Simulation summary

the Mg2B(11-20) surface (P-3m1) (9.4 Å thick layer) was studied in HSE06, where its DOS near EF (about ±0.2 eV) equals 0.329 states/eV per atom.

Pb_As in ordered LaIr2As0.5P1.5 (P-4m2) (sublattice concentration 1/4) was studied in HSE06 (remark: doubtful: it includes the strain energy of another functional's geometry), where its energy of substitution equals 3.3 eV.

Within PBEsol, a sheet of Sb2STe2 (remark: doubtful) is found to have an electron affinity of 4.6 eV.

Ti5In (P-62m) was studied in r²SCAN+SOC (remark: doubtful: it includes the strain energy of another functional's geometry), where its heat of formation equals -0.1 eV per atom.

Within r²SCAN+D3(BJ), a neutral C vacancy (site 3 of 3) in Hf6Zr2C3N5 (Cm) (48-atom cell, from the pure elements) (remark: doubtful: it includes the strain energy of another functional's geometry) is found to have a formation enthalpy of 2.1 eV.

the YCo2Ga2(100) surface (I4/mmm) (8.0 Å thick layer) was studied in r2SCAN, where its WF equals 4.3 eV.

Sr2SeBr2 (R-3m) was studied in vdW-DF-C09 (remark: without LO-TO splitting), where its highest-frequency Γ mode without LO–TO splitting equals 179 1/cm.

Within r²SCAN+D3(BJ)-ATM, ZrPtGe (Pnma) is found to have a heat of formation of -1.1 eV per atom.

Within SevenNet-l3i5+D3(BJ) (machine-learned potential), MgSnSi2O6 (R3) (remark: without LO-TO splitting) is found to have a highest-frequency Γ mode without LO–TO splitting of 775 1/cm.

the Ti2VFe(110) surface (P4/mmm) (8.3 Å thick layer) was studied in r2SCAN, where its DOS near EF (about ±0.2 eV) equals 0.989 states/eV per atom.

Within SevenNet-0 (machine-learned potential), Si4As3NO2 (P1) is found to have a heat of formation of -0.8 eV per atom.

Within PBEsol, the (100) surface of Al5P2Sb3 (I-4m2) (8.3 Å film) is found to have an electron affinity of 4.3 eV.

Neutral Nb_Mo in NbMoO4 (I-4m2) (30-atom supercell) was studied in PBEsol, where its DOS near EF (about ±0.4 eV) equals 0.222 states/eV per atom.

Within PBEsol, a thin film exposing the (010) face of BaSr2Ga2Si2 (approximately 12 Å thick, indexed in the unit cell of the ordered structure) is found to have a WF of 3.4 eV.

Within SCAN, Pb_Sn (9-fold site) in LaRh6Sn4 (P-6m2) (sublattice concentration 1/12) is found to have a DOS near EF (about ±0.4 eV) of 0.471 states/eV per atom.

Within PET-OMat-S+D3(BJ) (machine-learned potential), neutral Te_Cd (site 4 of 5) in Cd5ZnS3Te3 (Cm) (36-site supercell, all Δμ = 0 relative to the elemental phases) is found to have a formation enthalpy of 2.2 eV.

Within HISS, the Pb3Sn2S4Se(110) surface (I4mm) (11.7 Å thick layer) (remark: doubtful: it includes the strain energy of another functional's geometry) is found to have a γ_surf of 0.0 J m⁻².

Within LDA, Mg3AlSc2Cd2 (Immm) (remark: doubtful: it includes the strain energy of another functional's geometry) is found to have a heat of formation of -0.2 eV per atom.

Within r2SCAN, ordered In0.875Al0.125P0.125Sb0.875 (Pm) (remark: doubtful: it includes the strain energy of another functional's geometry) is found to have a heat of formation of 0.0 eV per atom.

C_Se in rocksalt magnesium selenide (sublattice concentration 1/27) was studied in r2SCAN, where its cell length a equals 5.448 Å, its average bond length at the dopant site (6 nearest neighbors) equals 2.504 Å and its atomic volume change ΔΩ/Ω0 equals -1.377 %.

Within optB88-vdW, neutral v_Zn (site 3 of 3) in La2AgZn4Ge3 (P-4m2) (30-atom supercell) is found to have a DOS near EF (about ±0.4 eV) of 0.380 states/eV per atom.

Within HSE06, neutral C_i in Ag2In (Pnma) (24-atom supercell) is found to have a DOS near EF (about ±0.4 eV) of 0.234 states/eV per atom.

Pt5P2 (C2/c) was studied in v2-sregTM, where its DOS near EF (about ±0.4 eV) equals 0.424 states/eV per atom.

A neutral H interstitial in BaPbF6 (R-3m) (24-atom cell, from the pure elements) was studied in SevenNet-l3i5 (machine-learned potential), where its formation enthalpy equals -0.6 eV.

Y_Sr in ordered Sr0.125Ca0.875 (Fm-3m) (sublattice concentration 1/4) was studied in r²SCAN-L (remark: doubtful: it includes the strain energy of another functional's geometry), where its energy of substitution equals 0.3 eV.

Within MACE-MPA-0 (machine-learned potential), ordered Cd0.6Zn0.4Se0.4Te0.6 (R3m) (remark: without LO-TO splitting) is found to have a highest-frequency Γ mode without LO–TO splitting of 198 1/cm.

The (0001) surface of Ta3Mo4 (R-3m) (19.5 Å film) was studied in SCAN+rVV10 (remark: doubtful: it includes the strain energy of another functional's geometry), where its γ_surf equals 3.9 J m⁻².

the CaIr2B2(010) surface (Fddd) (4.6 Å thick layer) was studied in vdW-DF-cx (remark: doubtful), where its DOS near EF (about ±0.2 eV) equals 0.359 states/eV per atom.

Mg2AgGaSe4 (I-42m) was studied in r²SCAN+rVV10 (remark: doubtful), where its mh* (harmonic average over directions) equals 0.570 mₑ.

Au2Cu3 (I4/mmm) was studied in PBEsol, where its heat of formation equals 0.0 eV per atom.

Within r²SCAN+SOC, Rh_Pd in delafossite PdCoO2 (25% Rh-doped) is found to have a DOS near EF (about ±0.4 eV) of 0.314 states/eV per atom.

Within HSE06, the Mo4Cr5(110) surface (I4/mmm) (12.6 Å thick layer) is found to have a DOS near EF (about ±0.2 eV) of 0.556 states/eV per atom.